{"compound": "lone N ad-atom on Cu(111)", "method": "r2SCAN+rVV10", "shortest distance to an Cu atom at the most stable adsorption site [Å]": 1.82, "height above the topmost atom of the clean surface at the most stable adsorption site [Å]": 1.07, "Bader charge q in the most favorable site [e]": -0.96, "adatom local spin magnetic moment, magnitude, by Hirshfeld analysis at the energetically most favourable site [Bohr magnetons]": 0.00, "hcp−fcc hollow-site energy difference [eV]": 0.118}